Q: What does PBEsol ΔSCF on r2SCAN+rVV10 geometries give for a surface Zn atom (bonded to 3 O, and to N of the adsorbate; 1.5 Å below the adsorbate-free surface's top heavy atom) beside intact adsorbed HfCp(NMe2)3 on bare amorphous InGaZnO4 (coverage 0.86 per nm²) (remark: its lab check passed, but had no case like this; one small patch, and a learned potential made the glass; its calibration, in a metal, may not carry over)?
A: The BE(Zn 2p3/2) relative to E_vac of the surface prior to adsorption (single-line experimental calibration) is 1027.00 eV.